Within TASK, C on Hf's site near the interface of monoclinic HfO2(001) on amorphous SiO2 (depth 0.4 Å into m-HfO₂ measured from interface 2, 7 O neighbours) (remark: one site in one model; includes a wider rearrangement of the stack; its depth differs with its charge; the same calculation in HSE06 missed its lab check) is found to have an Et − EV (0/-2, m-HfO₂) of 3.82 eV.